{"formula": "Ni/θ-TaN(0001) (single adatom, clean Ta-terminated surface)", "case": "adsorbed without reacting with the surface", "xc": "r2SCAN+rVV10", "remark": "this method missed its lab check; the program warned about an electronic state; the slab's magnetism may be an artefact", "binding energy relative to the free atom (positive = bound) [eV]": 4.96}
{"formula": "single indium atom supported on bare α-Al₂O₃(0001)", "case": "adsorbed without reacting with the surface", "xc": "rev-vdW-DF2", "remark": "the same calculation in r2SCAN+rVV10 missed its lab check", "binding energy relative to the free atom (positive = bound) [eV]": 1.59}
{"formula": "a single Rh adatom on chlorinated monoclinic HfO2(-111), with 2.3 terminal Cl and 6.9 bridging Cl per nm²", "case": "including any reaction with the surface", "xc": "HSE06+D3(BJ)//r2SCAN+rVV10", "remark": "the same calculation in r2SCAN+rVV10 missed its lab check; may include a change of the surface itself; it reacts with the surface, and a lower structure may well be missing", "binding energy relative to the free atom (positive = bound) [eV]": 3.06}
{"formula": "a single Ni adatom on Co(0001)", "case": "unreacted with the surface", "xc": "RPBE", "remark": "the same calculation in r2SCAN+rVV10 missed its lab check", "binding energy relative to the free atom (positive = bound) [eV]": 3.28}
{"formula": "single Pt adatom on clean MgO(100)", "case": "adsorbed without reacting with the surface", "xc": "GGA-PBEsol", "remark": "the same calculation in r2SCAN+rVV10 missed its lab check; the program warned about an electronic state", "binding energy relative to the free atom (positive = bound) [eV]": 2.89}
{"formula": "single Mn atom adsorbed on W(110)", "case": "adsorbed without reacting with the surface", "xc": "r2SCAN+rVV10", "remark": "this method missed its lab check", "binding energy relative to the free atom (positive = bound) [eV]": 3.51}
{"formula": "single Sn_ad on bare, dimerized Si(100) (buckled, p(2×2))", "case": "adsorbed without reacting with the surface", "xc": "rev-vdW-DF2", "remark": "the same calculation in r2SCAN+rVV10 missed its lab check; may include a change of the surface itself; the program warned about an electronic state", "binding energy relative to the free atom (positive = bound) [eV]": 3.18}
{"formula": "single Ti adatom on α-cristobalite SiO2(101) with 4.9 F per nm²", "case": "adsorbed without reacting with the surface", "xc": "HSE06+D3(BJ)//r2SCAN+rVV10", "remark": "the same calculation in r2SCAN+rVV10 missed its lab check; rests on an intact structure that is metastable against reacting with the surface", "binding energy relative to the free atom (positive = bound) [eV]": 0.37}
{"formula": "single In adatom on Ru(0001), with a quarter layer of O in hcp hollows (2×2)", "case": "adsorbed without reacting with the surface", "xc": "r2SCAN+rVV10", "remark": "this method missed its lab check; the slab's magnetism may be an artefact", "binding energy relative to the free atom (positive = bound) [eV]": 3.14}
{"formula": "single W adatom on β-Si3N4(10-10) with 4.5 NH2 and 4.5 NH per nm²", "case": "adsorbed without reacting with the surface", "xc": "r2SCAN+rVV10", "remark": "this method missed its lab check; may include a change of the surface itself; rests on an intact structure that is metastable against reacting with the surface", "binding energy relative to the free atom (positive = bound) [eV]": 1.06}
{"formula": "single Nb adatom on clean TiN(100)", "case": "adsorbed without reacting with the surface", "xc": "r2SCAN+rVV10", "remark": "this method missed its lab check", "binding energy relative to the free atom (positive = bound) [eV]": 3.24}
{"formula": "single Fe adatom on 1L-WSe₂", "case": "adsorbed without reacting with the surface", "xc": "rev-vdW-DF2", "remark": "the same calculation in r2SCAN+rVV10 missed its lab check", "binding energy relative to the free atom (positive = bound) [eV]": 1.54}
{"formula": "single Cu adatom on Si0.5Ge0.5(100)-(2×1), with one H on each dimer atom", "case": "adsorbed without reacting with the surface", "xc": "r2SCAN+rVV10", "remark": "this method missed its lab check; an atom lies within the surface", "binding energy relative to the free atom (positive = bound) [eV]": 2.14}
{"formula": "single Pt adatom on clean tetragonal W₂N(001) (β-Mo₂N structure)", "case": "adsorbed without reacting with the surface", "xc": "r2SCAN+rVV10", "remark": "this method missed its lab check; the slab's magnetism may be an artefact; the surface is metastable, as it has a lower form", "binding energy relative to the free atom (positive = bound) [eV]": 6.59}
{"formula": "single Co atom adsorbed on Al(111)", "case": "adsorbed without reacting with the surface", "xc": "r2SCAN+rVV10", "remark": "this method missed its lab check", "binding energy relative to the free atom (positive = bound) [eV]": 3.16}
{"formula": "a single W adatom on monolayer MoTe2", "case": "unreacted with the surface", "xc": "GGA-PBEsol", "remark": "the same calculation in r2SCAN+rVV10 missed its lab check; an atom lies within the surface; rests on an intact structure that is metastable against reacting with the surface", "binding energy relative to the free atom (positive = bound) [eV]": 5.53}
{"formula": "single Ir atom adsorbed on Rh(111)", "case": "adsorbed without reacting with the surface", "xc": "GGA-PBEsol", "remark": "the same calculation in r2SCAN+rVV10 missed its lab check", "binding energy relative to the free atom (positive = bound) [eV]": 5.85}
{"formula": "single Pt adatom on clean AlN(101̄0)", "case": "adsorbed without reacting with the surface", "xc": "r2SCAN+rVV10", "remark": "this method missed its lab check", "binding energy relative to the free atom (positive = bound) [eV]": 4.23}
{"formula": "single Rh atom adsorbed on Mo(110)", "case": "adsorbed without reacting with the surface", "xc": "GGA-PBEsol", "remark": "the same calculation in r2SCAN+rVV10 missed its lab check", "binding energy relative to the free atom (positive = bound) [eV]": 6.79}
{"formula": "adsorbed Ru monomer on the clean (001) surface of beta-Mo₂N", "case": "adsorbed without reacting with the surface", "xc": "r2SCAN+rVV10", "remark": "this method missed its lab check; rests on an intact structure that is metastable against reacting with the surface; the slab's magnetism may be an artefact", "binding energy relative to the free atom (positive = bound) [eV]": 5.05}
{"formula": "single Pt adatom on 1L-MoS₂", "case": "adsorbed without reacting with the surface", "xc": "r2SCAN+rVV10", "remark": "this method missed its lab check", "binding energy relative to the free atom (positive = bound) [eV]": 3.11}
{"formula": "single Rh adatom on bare wurtzite ZnO(10-10)", "case": "adsorbed without reacting with the surface", "xc": "r2SCAN+rVV10", "remark": "this method missed its lab check", "binding energy relative to the free atom (positive = bound) [eV]": 2.34}
{"formula": "single Mo adatom on bare bixbyite In2O3(111)", "case": "reactive adsorption included", "xc": "GGA-PBEsol", "remark": "the same calculation in r2SCAN+rVV10 missed its lab check; it reacts with the surface, and a lower structure may well be missing", "binding energy relative to the free atom (positive = bound) [eV]": 6.48}
{"formula": "single Al adatom on clean ZrN(100)", "case": "adsorbed without reacting with the surface", "xc": "r2SCAN+rVV10", "remark": "this method missed its lab check", "binding energy relative to the free atom (positive = bound) [eV]": 3.57}
{"formula": "a single Ta adatom on monolayer 1T-PtSe2", "case": "including any reaction with the surface", "xc": "GGA-PBEsol", "remark": "the same calculation in r2SCAN+rVV10 missed its lab check; an atom lies within the surface; it reacts with the surface, and a lower structure may well be missing", "binding energy relative to the free atom (positive = bound) [eV]": 7.88}
{"formula": "a single Ir adatom on monolayer 1T-HfS2", "case": "including any reaction with the surface", "xc": "GGA-PBEsol", "remark": "the same calculation in r2SCAN+rVV10 missed its lab check; it reacts with the surface, and a lower structure may well be missing", "binding energy relative to the free atom (positive = bound) [eV]": 6.15}
{"formula": "single Pt atom adsorbed on clean orthorhombic NiSi(010) (Pnma axes, b shortest)", "case": "reactive adsorption included", "xc": "r2SCAN+rVV10", "remark": "this method missed its lab check; may include a change of the surface itself; it reacts with the surface, and a lower structure may well be missing; the thin slab distorts; the surface is metastable, as it has a lower form", "binding energy relative to the free atom (positive = bound) [eV]": 7.11}
{"formula": "single In adatom on monolayer h-BN", "case": "adsorbed without reacting with the surface", "xc": "HSE06+D3(BJ)//r2SCAN+rVV10", "remark": "the same calculation in r2SCAN+rVV10 missed its lab check", "binding energy relative to the free atom (positive = bound) [eV]": 0.42}